Cu7TiV8O32 in P1 was studied in r²SCAN+U+rVV10, where its V/N equals 10.7 A^3/atom.